r2SCAN ΔSCF on r2SCAN+rVV10 geometries gives a surface O atom (bonded to Ga and In, and to Ga of the adsorbate; 0.4 Å below the adsorbate-free surface's top heavy atom) beside the adsorbed product of the step O-GaEt2* + H2O → O-GaEt(OH)* + C2H6 (earlier: GaEt3 binds at O-H and loses Et as C2H6) on amorphous InGaZnO4 with a surface OH density of 6.9 nm⁻² (θ = 0.86 nm⁻²) (remark: its lab check passed, but had no case like this; one small patch, and a learned potential made the glass; the surface is metastable, as it has a lower form; the product may have lower forms) an O 1s chemical shift referenced to the substrate's own O 1s line of 0.37 eV, an initial-state O 1s chemical shift referenced to the substrate signal of -0.09 eV and a relaxation contribution to the O 1s chemical shift with respect to the substrate peak of 0.46 eV. r2SCAN ΔSCF on HSE06 geometries predicts that an O atom (bonded to 4 Al at 1.79 to 2.08 Å; 2.5 Å from the defect's centre; 2.9 Å into the amorphous Al2O3 from the interface) at an O vacancy (charge +2; 3.5 Å into the amorphous Al2O3 from the interface) in a stack of Al2O3/Ge(001) interface (remark: atoms' shifts narrowly missed their lab check; one small model of the interface; includes a wider rearrangement of the stack) has a ΔEB(O 1s) relative to the same atom in the defect-free system of 2.39 eV. HSE06 ΔSCF on r2SCAN geometries gives the V_O–Hf_La center in hexagonal lanthanum oxide (charge +1, on the O site with 6 La at 2.73 Å, atom: O with 1 Hf at 2.20 Å, 4 La at 2.67 to 2.79 Å and 2 O at 2.75 to 2.78 Å, 2.2 Å from the defect) (remark: such values missed their lab check) an O 1s XPS chemical shift vs. the equivalent site in the defect-free crystal of 0.28 eV and an O 1s core-level binding energy shift relative to the average over O sites in the perfect crystal of 0.02 eV. LAK ΔSCF on r2SCAN geometries predicts that an O atom (neighbours Zn at 1.93 Å (which has 4 O), Zn at 1.96 Å (4 O), Zn at 1.99 Å (4 O), Zn at 2.04 Å (4 O)) in non-crystalline In–Ga–Zn oxide with [In]:[Ga]:[Zn] = 1:3:6 (defect-free, melt-quenched sample 6) (remark: not checked against measurements; a learned potential made the glass) has a ΔBE(O 1s) relative to the O mean in the defect-free film of 0.07 eV. r2SCAN ΔSCF on r2SCAN+rVV10 geometries gives an O atom (bonded to C and Al, and to Si of the surface) of intact adsorbed AlMe2(OiPr) on Si(100)-(2×1), with one F on each dimer atom (coverage 0.85 per nm²) (remark: not checked against measurements; at best metastable, as a reacted form is lower) an O 1s core-electron binding energy shift (ΔCEBE) from O bonded to both C and Al in an isolated (CH3)2AlOCH(CH3)2 molecule of 2.08 eV, an initial-state part of the O 1s shift (relative to O bonded to C and Al in gaseous AlMe2(OiPr)) of 3.97 eV and a final-state (screening) part of the O 1s shift (relative to O bonded to C and Al in gaseous AlMe2(OiPr)) of -1.89 eV. PBEsol ΔSCF on r2SCAN+rVV10 geometries predicts that an O atom (in C12H9Co2O6; bonded to C; O-C 1.18 Å) of reacted dicobalt hexacarbonyl tert-butylacetylene (split into C12H9Co2O6 (on O and Ru) and H (on Ru)) on Ru(0001)-p(2×2)-O (θ = 1/4, hcp sites) (θ = 0.57 nm⁻²) (remark: not checked against measurements; other products may be lower) has a ΔEB(O 1s) + Φ(adsorbate-free surface), relative to gaseous Co2(CO)6(HC≡CtBu), O bonded to C of -3.08 eV. PBEsol ΔSCF on r2SCAN+rVV10 geometries gives an O atom (in C2CoNO3; bonded to C; one of 2 alike) of the adsorbed product of the step Co(CO)3(NO) → Co(CO)2(NO)* + CO on β-Si3N4(0001) with 6.0 NH2 and 6.0 NH per nm² (coverage 0.67 per nm²) (remark: not checked against measurements; the product may have lower forms; less sure, as electrons probably drifted into a level that the hole pulls down) an O 1s binding energy shift relative to O bonded to C in gas-phase Co(CO)3(NO) of -2.82 eV. LAK ΔSCF on r2SCAN geometries gives an O atom (neighbours Ga at 1.89 Å (which has 4 O), In at 2.25 Å (6 O), In at 2.26 Å (6 O), In at 2.36 Å (6 O)) in amorphous In-Ga oxide (In:Ga = 2:1) (defect-free, quenched sample 8) (remark: not checked against measurements; a learned potential made the glass) a ΔBE(O 1s) relative to the O mean in the defect-free film of 0.03 eV. HSE06 ΔSCF predicts that an O atom (bonded to 3 Ga at 1.88 to 1.98 Å; 2.3 Å from the defect's centre; 4.1 Å into the amorphous InGaZnO4 from the interface) at N on O's site with added H (charge +5; spin moment 1 μB; 3.7 Å into the amorphous InGaZnO4 from the interface) in a stack of a-Al2O3/a-InGaZnO4 stack (remark: atoms' shifts narrowly missed their lab check; one small model of the interface; the mean of any spin-split line; includes a wider rearrangement of the stack; an unsure alignment; atoms move off their sites) has an O 1s CLS vs. mean BE inside defect-free a-InGaZnO4 of 1.75 eV. HSE06 ΔSCF gives an O atom (bonded to 1 H at 0.96 Å and 2 In at 2.17 to 2.27 Å; bonded to the added H; 2.7 Å into the amorphous In2O3 from the interface) at an In vacancy with added 3 H (charge +6; 3.0 Å into the amorphous In2O3 from the interface) in a stack of a-HfO2/a-In2O3 stack (remark: atoms' shifts narrowly missed their lab check; one small model of the interface; includes a wider rearrangement of the stack; an unsure alignment) a ΔEB(O 1s) relative to the same atom in the defect-free system of 2.60 eV. r2SCAN ΔSCF on HSE06 geometries predicts that an added O atom (bonded to 1 H at 0.96 Å and 2 Al at 1.84 to 1.98 Å; 0.7 Å into the amorphous Al2O3 from the interface) at an As dangling bond (backed by one Al, one Ga and one In) with added OH (charge -2; 0.1 Å into the In0.5Ga0.5As from the interface) in a stack of Al2O3 on arsenic-terminated (001) In0.5Ga0.5As (remark: atoms' shifts narrowly missed their lab check; one small model of the interface; the alloy is an ordered stand-in; the passivant doesn't stay bonded at the defect; the defect has rebonded away from its first site) has an O 1s CLS vs. mean BE inside defect-free a-Al2O3 of -0.54 eV. HSE06 ΔSCF predicts that an O atom (bonded to 1 H at 0.97 Å and 3 Hf at 2.27 to 2.39 Å; bonded to the added H; 2.3 Å into the amorphous HfO2 from the interface) at an O vacancy with added 2 H (charge +4; 0.3 Å into the amorphous HfO2 from the interface) in a stack of a-HfO2/a-SiO2 stack (remark: atoms' shifts narrowly missed their lab check; one small model of the interface; includes a wider rearrangement of the stack; an unsure alignment; the passivant doesn't stay bonded at the defect) has an O 1s CLS vs. mean BE inside defect-free a-HfO2 of 2.93 eV. PBEsol ΔSCF on HSE06 geometries predicts that an O atom (bonded to 1 Si at 1.59 Å and 1 Zr at 1.98 Å with an angle of 170°; 2.4 Å from the defect's centre; 0.1 Å into the amorphous SiO2 from the SiO2/Hf0.5Zr0.5O2 interface nearest the channel's lower face) at interstitial H (charge -1; 1.6 Å into the amorphous Hf0.5Zr0.5O2 from the SiO2/Hf0.5Zr0.5O2 interface nearest the channel's lower face) in a stack of Hf0.5Zr0.5O2/SiO2 on a (001)-oriented silicon substrate (remark: atoms' shifts narrowly missed their lab check; one small model of the interface; includes a wider rearrangement of the stack; without the defect, a final state kept from drawing electrons into an empty level) has a ΔEB(O 1s) relative to the same atom in the defect-free system of -0.26 eV, an initial-state component of the O 1s CLS vs. the same atom in the defect-free cell of -0.15 eV and a ΔEB^final(O 1s), screening term only, vs. the same atom without the defect of -0.11 eV. HSE06 ΔSCF predicts that an O atom (bonded to 1 B at 1.36 Å and 1 Si at 1.62 Å with an angle of 130°; bonded to the added B; 5.2 Å into the amorphous SiO2 from the interface) at a Si dangling bond (backed by three O) with B in place of the Si (charge 0; 4.1 Å into the amorphous SiO2 from the interface) in a stack of SiO2 on Si(110) (remark: atoms' shifts narrowly missed their lab check; one small model of the interface) has a ΔEB(O 1s) relative to the same atom in the defect-free system of 0.30 eV. r2SCAN ΔSCF predicts that an O atom (of a hydroxyl; neighbours Ga at 1.91 Å (which has 5 O), Zn at 2.07 Å (5 O); H at 0.971 Å; 0.97 Å from the defect) at interstitial H (charge +1; as a hydroxyl; nearest metals Ga at 2.3 Å, Ga at 2.4 Å, Zn at 2.5 Å, Zn at 2.9 Å and Ga at 3.1 Å) in amorphous In-Ga-Zn oxide (In:Ga:Zn = 1:3:2) (remark: a learned potential made the glass; includes a lasting rearrangement of the glass; without the cell's charged background, about 0.2 eV higher per unit of positive charge) has a ΔBE(O 1s) relative to the O mean in the defect-free film of 0.69 eV. r2SCAN ΔSCF on HSE06 geometries predicts that an O atom (bonded to 1 H at 0.98 Å and 2 Al at 1.85 to 1.89 Å; bonded to the added H; 5.1 Å into the amorphous Al2O3 from the interface at the N face (000-1) of GaN) at interstitial H (charge +1; 5.3 Å into the amorphous Al2O3 from the interface at the N face (000-1) of GaN) in a stack of Al2O3 on GaN(0001) (remark: atoms' shifts narrowly missed their lab check; one small model of the interface; the glass has partly ordered; includes a wider rearrangement of the stack) has an O 1s CLS vs. mean BE inside defect-free a-Al2O3 of 1.52 eV.